DFT results

Task: estimate the r²SCAN+rVV10 result for MoCl5 adsorbed on a full inhibitor layer of butanethiol (bound by BuSH → C4H9S* + H*; 4.4 per nm²), less one molecule per cell, on clean NiSi(010) facet (space group No. 62 in the Pnma setting, shortest lattice vector b) (1.13 nm² cell) (remark: not checked against measurements; includes a rearrangement of the surface; the reference layer relaxed to a lower form; the slab has a lower form).
Answer: molecular adsorption energy (negative if bound) -2.11 eV

Q: What does transition-state theory on r²SCAN+rVV10 give for the reaction Ru(EtCp)2 → C14H17Ru* + H* (by C-H scission, with the H going to the surface's N; Ru(EtCp)2 = bis(ethylcyclopentadienyl)ruthenium) on bare tetragonal W2N(001), of the β-Mo2N type (1.46 nm² cell, gas at 10 Pa) (remark: this method missed its lab check on sticking probabilities; crowded by its periodic images; the adsorbed molecule has a nearly broken bond; the slab has a lower form; with estimated vibrations)?
A: The log10 of the prefactor of the reaction from the adsorbed state in s⁻¹ (250 °C) is 13.3 and the log10 of the rate constant of the reaction from the adsorbed state in s⁻¹ (250 °C) is -3.7.

Q: What does HSE06-D3(BJ)//r²SCAN+rVV10 give for MoF6 adsorbed on β-Si$_{3}$N$_{4}$(0001) (surface coverage per nm²: 6.0 Cl, 6.0 NH) (1.50 nm² cell) (remark: not checked against measurements)?
A: The molecular adsorption energy (negative if bound) is -0.28 eV.

Task: estimate the transition-state theory on HSE06-D3(BJ)//r²SCAN+rVV10 result for the reaction [C5H5N]* + Ru(tmm)(CO)3 → [C5H5N]Ru(tmm)(CO)2* + CO (Ru(tmm)(CO)3 = tricarbonyl(trimethylenemethane)ruthenium) at a full inhibitor layer of pyridine (bound by pyridine → C5H4N* + H*; 2.0 per nm²), less one molecule per cell, on amorphous MoO$_{3}$ with 4.1 OH/nm² (model of the native oxide on Mo) (1.46 nm² cell, gas at 10 Pa) (remark: not checked against measurements; a structure isn't fully relaxed; from a constrained structure, not a true saddle; one patch of a glass that a learned potential made; with estimated vibrations).
Answer: log10 of the net rate per site in s⁻¹, ignoring competing reactions (150 °C) -21.4, log10 of the net rate per site in s⁻¹, ignoring competing reactions (250 °C) -17.4 and log10 of the net rate per site in s⁻¹, ignoring competing reactions (350 °C) -14.7

Q: What does transition-state theory on rev-vdW-DF2//r²SCAN+rVV10 give for the reaction Mo(CO)6 → Mo(CO)5* + CO* (and then CO leaves to the gas) on Cu(100) + ½ ML Cl (4-fold hollow, c(2×2)) (1.01 nm² cell, gas at 10 Pa) (remark: this method missed its lab check on sticking probabilities; an upper limit)?
A: The log10 of the net rate per site in s⁻¹, ignoring competing reactions (150 °C) is -13.8, the log10 of the net rate per site in s⁻¹, ignoring competing reactions (250 °C) is -11.0, the log10 of the net rate per site in s⁻¹, ignoring competing reactions (350 °C) is -9.1 and the log10 of the net rate per site in s⁻¹, ignoring competing reactions (450 °C) is -7.7.

Q: What does r²SCAN+rVV10 give for the reaction Ru(tmm)(CO)3 → Ru(tmm)(CO)2* + CO* (Ru(tmm)(CO)3 = tricarbonyl(trimethylenemethane)ruthenium) at a full inhibitor layer of phenol (bound by phenol → C6H5O* + ½ H2; 2.5 per nm²) on bare Ru(0001) surface (1.57 nm² cell) (remark: the inhibitors move aside, over an unknown barrier)?
A: The reacting Ru-C distance at the transition state (shorter of two) is 2.50 Å, the reacting Ru-C distance at the transition state (longer of two) is 3.03 Å and the reacting Ru-Ru distance at the transition state is 2.67 Å.

Q: What does transition-state theory on rev-vdW-DF2//r²SCAN+rVV10 (no better than guessing on published processes) give for the initial uptake of bis(cyclopentadienyl)ruthenium with no inhibitor on bare NiSi(010), in the setting Pnma, whose b is the shortest axis versus amorphous SiO2 with 4.1 OH per nm² (precursor at 10 Pa) (remark: this method missed its lab check on sticking probabilities; first steps on ideal surfaces, not a film's selectivity; one patch of a glass that a learned potential made; the slab has a lower form; this approach missed its lab check on selectivity; uptake on NiSi(010) may be too high)?
A: The log10 of the uptake rate on NiSi(010) over that on SiO2 (150 °C) is 18.1, the log10 of the uptake rate on NiSi(010) over that on SiO2 (250 °C) is 14.6 and the log10 of the uptake rate on NiSi(010) over that on SiO2 (350 °C) is 11.8.

Q: What does transition-state theory on optB88-vdW//r²SCAN+rVV10 give for the reaction Ge-H* + SiHCl3 → Ge-Cl* + SiH2Cl2 on Ge(100)-(2×1) with two H per dimer, one on each dimer atom (1.28 nm² cell, gas at 10 Pa) (remark: r2SCAN+rVV10 missed its lab check on sticking probabilities)?
A: The Arrhenius activation energy of the reaction from the adsorbed state (250 °C) is 1.18 eV, the log10 of the rate constant of the reaction from the adsorbed state in s⁻¹ (250 °C) is 1.1, the log10 of the reverse rate constant in s⁻¹ (250 °C) is 1.6 and the log10 of the reaction probability per collision (250 °C) is -12.2.

Q: What does r²SCAN+rVV10 give for the reaction [C2H5O]* + Hf(NMe2)4 → NMe2* + [C2H5O]Hf(NMe2)3 (Hf(NMe2)4 = tetrakis(dimethylamido)hafnium) at a full inhibitor layer of ethanol (bound by EtOH + OH* → C2H5O* + H2O; 5.7 per nm²) on OH-terminated wz-CoO(0001), 5.7 bridge-bonded OH per nm², a model for cobalt's native oxide (1.40 nm² cell) (remark: not checked against measurements; other bonds change too)?
A: The reaction energy (from the separated reactants to the adsorbed products) is -0.18 eV and the reaction energy (from the separated reactants to the separated products) is 0.42 eV.

Q: What does rev-vdW-DF2//r²SCAN+rVV10 give for the reaction [C8H17O3P]H* + MoCl5 → [C8H17O3P]MoCl4* + HCl at a full inhibitor layer of octylphosphonic acid (bound by OctPO3H2 → OctPO3H2*; 4.5 per nm²), less one molecule per cell, on amorphous Al$_{2}$O$_{3}$ with 7.2 OH/nm² (1.11 nm² cell) (remark: not checked against measurements; from a constrained structure, not a true saddle; one patch of a glass that a learned potential made; the products lie above the transition state; the reference layer relaxed to a lower form; the slab has a lower form)?
A: The transition-state energy (relative to the separated reactants) is -0.49 eV.

Q: What does transition-state theory on ωB97M-V//r²SCAN+rVV10 give for the reaction O-H* + SiMe3(NMe2) → O-SiMe3* + HNMe2 (SiMe3(NMe2) = (dimethylamino)trimethylsilane) on aminated (001) facet of monoclinic HfO$_{2}$ with bridge sites occupied by NH$_{2}$ at 3.8 groups/nm² and OH at 3.8 groups/nm² (1.06 nm² cell, gas at 10 Pa) (remark: r2SCAN+rVV10 missed its lab check on sticking probabilities; an approximate top, which may be no true saddle; the slab has a lower form; with estimated vibrations)?
A: The log10 of the net rate per site in s⁻¹, ignoring competing reactions (150 °C) is -18.4, the log10 of the net rate per site in s⁻¹, ignoring competing reactions (250 °C) is -15.5, the log10 of the net rate per site in s⁻¹, ignoring competing reactions (350 °C) is -13.5 and the log10 of the net rate per site in s⁻¹, ignoring competing reactions (450 °C) is -12.1.

Task: estimate the r²SCAN+rVV10 result for the reaction Al(iBu)3 → C12H26Al* + H* (by C-H scission; Al(iBu)3 = triisobutylaluminium) at a full inhibitor layer of butanethiol (bound by BuSH → C4H9S* + ½ H2; 6.1 per nm²), less one molecule per cell, on bare W(110) surface (1.48 nm² cell) (remark: not checked against measurements; an unconfirmed saddle; the reference layer relaxed to a lower form).
Answer: transition-state energy (relative to the separated reactants) 0.52 eV, activation barrier (from the adsorbed state) 1.24 eV and shift of the transition-state energy by the inhibitor (inhibited less uninhibited surface, each at its best site) 3.21 eV